crystal  symmetry  case  method  remark  result
monoclinic Cl2 V1  C2/m  -  RPBE//rev-vdW-DF2  open d shells are described poorly without a U; only collinear orders in a small cell were searched  total magnetic moment per formula unit 0.00 Bohr magnetons; maximum atomic magnetic moment μ_max 2.53 Bohr magnetons
Cu(111) surface with an adatom  -  added Cu atom (originally bonded to 3 Cu) carrying 1 Cl, A = 1.37 nm² per surface cell  r2SCAN+rVV10  -  atomic charge of Cu from Bader analysis 0.28 e; Cu atom outward displacement -0.04 angstrom; shortest bond distance from the Cu atom to the surface 2.34 angstrom; CN of Cu to the surface (remaining bonds, excluding ligands) 3
hydroxylated (-111) surface of monoclinic HfO2 with 2.3 terminal and 2.3 bridging OH groups per nm²  -  C atom (bonded to H, O and C, and to O of the surface) of intact adsorbed butanal, adsorbed at an areal density of 0.76/nm²  r2SCAN ΔSCF on r2SCAN+rVV10 geometries  its lab check passed, but had no case like this; a bond of the surface opens  EB(C 1s) (adsorbate-free surface E_vac = 0, calibrated to one experimental line) 292.26 eV
amorphous mixed oxide of indium, gallium and zinc in the atomic proportions 1:4:1  -  Ga atom (neighbours O at 1.89, 1.94, 1.94 and 2.20 Å; H at 1.57 Å; nearest metal Ga at 2.86 Å; 1.57 Å from the defect) at an O vacancy holding two H (charge 0; as two H on metals; the missing O was bonded to 1 In and 2 Ga; nearest metals Ga at 2.1 Å, Ga at 2.4 Å, In at 2.5 Å, Ga at 2.9 Å and Ga at 3.3 Å)  LAK ΔSCF on r2SCAN geometries  not checked against measurements; a learned potential made the glass  Ga 2p chemical shift in binding energy, referenced to the average of all Ga sites in the defect-free film -0.10 eV
diamond (C)  -  W_C defect, charge-neutral, N↑ − N↓ = 2  PBEsol (partly with r2SCAN force constants) + T-matrix and Boltzmann transport  the same calculation in r2SCAN missed its lab check; leaves out scattering by the defect's spin or reorientation; rough, as it's largely extrapolated to long waves; from a small supercell, whose images affect the defect strongly  κ_lat(300 K) at a defect concentration of 1×10²¹ cm⁻³ 76.6 W/m-K
adsorbed C atom on Ni(111)  -  -  rev-vdW-DF2  -  d_min(C–Ni), adsorbate C to surface Ni 1.76 angstrom
In-Zn-O in the amorphous phase (In:Zn at. ratio 1:2)  -  O atom (bonded to 3 In and 1 Zn; 3.75 Å from the defect) at an O vacancy (charge +2; the missing O was bonded to 3 In and 1 Zn; nearest metals In at 2.3 Å, Zn at 2.5 Å, In at 2.7 Å, In at 3.2 Å and In at 3.3 Å)  LAK on r2SCAN geometries  such values missed their lab check; a learned potential made the glass  ¹⁷O C_Q 4.45 MHz
corundum (Al2O3)  -  Ta_Al defect, μi = μi(pure element) for every species  HSE06  a hybrid suits this metal reservoir poorly; not checked against measurements  defect formation energy E^f for a mid-gap Fermi level 3.60 eV; thermodynamically stable charge state at EF = E_VBM + Eg/2 2 e; formation energy at the VBM for charge state +2 -4.51 eV; formation energy at the VBM for charge state +1 -0.09 eV; formation energy at the VBM for charge state 0 5.40 eV; formation energy at the VBM for charge state -1 12.15 eV
product complex of the gas-phase ligand exchange Ti(N(CH3)2)4 + Al(CH3)3 → Ti(N(CH3)2)3(CH3) + Al(N(CH3)2)(CH3)2  -  singlet state  r2SCAN-D4//ωB97X-D3(BJ)  not checked against measurements  298 K enthalpy referenced to the isolated reactants -107.2 kJ/mol
amorphous mixed oxide of indium, gallium and zinc in the atomic proportions 2:1:1  -  Ga atom (bonded to 4 O; 2.73 Å from the defect) at interstitial H (charge +1; as a hydroxyl; nearest metals Ga at 2.3 Å, Zn at 2.5 Å, In at 2.7 Å, Ga at 2.7 Å and Zn at 2.8 Å)  HSE06 on r2SCAN geometries  such values missed their lab check; a learned potential made the glass  quadrupole interaction constant C_Q of the ⁷¹Ga nucleus 17.4 MHz
sinoite (Si2N2O)  -  Ge_Si defect, charge -1, spin 1/2, about C1 symmetry, nucleus: N with 2 Si at 1.69 to 1.70 Å and 1 Ge at 1.89 Å, 1.89 Å from the atom with the most spin  DD-PBE0 on HSE06 geometries  this charge is never the stable one  a_iso(¹⁴N) 24.8 MHz; dipolar hyperfine coupling T of ¹⁴N (A∥ = A_iso + 2T) 2.07 MHz; ¹⁴N nuclear quadrupole coupling constant -2.40 MHz; net spin within the atom's Voronoi cell 0.046 electrons
O vacancy near the interface of La-doped HfO2/SiO2 on Si(001)  -  0.2 Å into the amorphous HfO2 from interface 2, the first interface of SiO2 with HfO2, total charge 0, reaction: the O vacancy + H2 → 2 H on its cations  HISS  one path at one site in one model; the bonds that change differ from those named; not checked against measurements  forward barrier height 0.33 eV; backward barrier 0.77 eV; ΔE = E_final − E_initial -0.45 eV
amorphous In-Zn oxide (In:Zn = 2:1)  -  16 O atoms (those within 4 Å of the defect) at an O vacancy holding one H (charge +1; as H on metal; the missing O was bonded to 3 In and 1 Zn; nearest metals Zn at 2.2 Å, In at 2.2 Å, In at 2.3 Å, In at 2.3 Å and Zn at 3.4 Å)  r2SCAN  not checked against measurements; a learned potential made the glass; without the cell's charged background, about 0.2 eV higher per unit of positive charge  site-averaged initial-state O 1s CLBE shift relative to the same sites without the defect -0.06 eV
α-cristobalite SiO2(101) with 4.9 single silanols per nm²  -  band of the antisymmetric C-H stretch of CH3 bonded to C (2 modes per cell) at the reacting site after the step O-H* + Ru(EtCp)(dmpd) → O-Ru(EtCp)* + Hdmpd (dmpd = 2,4-dimethylpentadienyl), 1.6 nm² cell  r2SCAN+rVV10  such values missed their lab check in r2SCAN+rVV10; the product may have lower forms  intensity-weighted mean harmonic frequency 3098 cm^-1; anharmonic wavenumber estimated from a Morse potential 2969 cm^-1; vibrational wavenumber in the harmonic approximation with hydrogen exchanged for deuterium 2294 cm^-1
WOCl4 adsorbed on clean Ge(100)-(2×2), primitive cell, buckled dimers  -  adsorbed as the whole molecule, 0.78 per square nanometre  RPBE-D3//r2SCAN+rVV10  the same calculation in r2SCAN+rVV10 missed its lab check; at best metastable, as a reacted form is lower in r2SCAN+rVV10  electronic adsorption energy ΔE_ads, exothermic negative -1.22 eV
Au adatom on bare TiC(100)  -  not reacted with the substrate  PBEsol  the same calculation in r2SCAN+rVV10 missed its lab check  E_bind vs. free atom (> 0 if bound) 2.44 eV
gaseous B(CF3)Cl2  -  name: dichloro(trifluoromethyl)borane  CCSD(T)//ωB97X-D3(BJ)  not checked against measurements  vertical EA 0.45 eV; adiabatic electron affinity 1.08 eV; vertical electron detachment energy of the anion 2.02 eV
clean (110) surface of molybdenum in comparison with amorphous SiO2 bearing 4.1 OH per square nanometer  -  initial uptake of trimethylindium with no inhibitor, p_precursor = 10 Pa  transition-state theory on rev-vdW-DF2//r2SCAN+rVV10 (no better than guessing on published processes)  this method missed its lab check on sticking probabilities; first steps on ideal surfaces, not a film's selectivity; one patch of a glass that a learned potential made; the slab has a lower form; this approach missed its lab check on selectivity; uptake on Mo(110) may be too high  log10[uptake rate on Mo(110) / uptake rate on SiO2] at 150 °C 0.1; log10[uptake rate on Mo(110) / uptake rate on SiO2] at 250 °C 0.6; log10[uptake rate on Mo(110) / uptake rate on SiO2] at 350 °C 1.2
gas-phase dissociative electron attachment e⁻ + GeH2Ph → GeH2 + Ph⁻  -  -  PBE0-D3(BJ)//ωB97X-D3(BJ)  not checked against measurements  Eth (thermochemical, 0 K) 1.78 eV
a-InGaZnO4 at a low density of 5.24 g/cm³  -  In atom (bonded to 5 O at 2.07 to 2.36 Å), defect-free, melt-quenched sample 5  HSE06 on r2SCAN geometries  such values missed their lab check, which had only other elements; a learned potential made the glass  ¹¹⁵In C_Q -164 MHz
SiClI3 on Si-terminated TiSi(210) (b < c < a setting)  -  -  RPBE//rev-vdW-DF2  the same calculation in rev-vdW-DF2 missed its lab check; an adsorbate has partly split; some starts fell apart, so it may be short-lived  adsorbate binding energy (negative = attractive) -0.81 eV; formation energy with HCl(g), SiH4(g), HI(g) and H2(g) as reference species -3.21 eV
bare C54-TiSi2(001)  -  reaction [C4H10O3P]* + Ru(tmm)(CO)3 → [C4H10O3P]Ru(tmm)(CO)2* + CO (Ru(tmm)(CO)3 = tricarbonyl(trimethylenemethane)ruthenium) at a full inhibitor layer of butylphosphonic acid (bound by BuPO3H2 → PC4H10O3* + H*; 3.8 per nm²), less one molecule per cell,, 1.57 nm² cell, gas at 10 Pa  transition-state theory on rev-vdW-DF2//r2SCAN+rVV10  not checked against measurements; an unconfirmed saddle; the slab has a lower form; with estimated vibrations  log₁₀ of the net reaction rate per surface site (s⁻¹) at 150 °C, side reactions ignored -17.6; log₁₀ of the net reaction rate per surface site (s⁻¹) at 250 °C, side reactions ignored -14.7; log₁₀ of the net reaction rate per surface site (s⁻¹) at 350 °C, side reactions ignored -12.7
otherwise clean Si0.25Ge0.75 (001) surface with its 2×1 reconstruction  -  reaction Cl* + H* → HCl(g) (recombinative desorption) at neighbouring atoms of two dimers in one row (Si-Cl and Si-H), lateral cell area of 2.51 nm²  transition-state theory on r2SCAN+rVV10  this method missed its lab check on barriers; one random arrangement of the alloy; the products lie above the transition state; the saddle may be that of another motion  lg(k/s⁻¹) at 300 °C -6.5; lg(k/s⁻¹) at 400 °C -3.4; lg(k/s⁻¹) at 500 °C -1.0
bare RuAl (110) substrate  -  C atom (in C4F3; bonded to 2 C, and to Ru of the surface) of reacted hexafluorobutadiene (split into 3 × F (on Al and Ru) and C4F3 (on Al and Ru)), adsorbed at an areal density of 1.00/nm²  r2SCAN+rVV10  other products may be lower  smallest bonded C–C distance 1.33 angstrom; longest C–C bond length 1.43 angstrom; adsorbate–surface C–Ru bond length 2.15 angstrom; height along the surface normal, measured from the adsorbate-free slab's topmost heavy atom 1.9 angstrom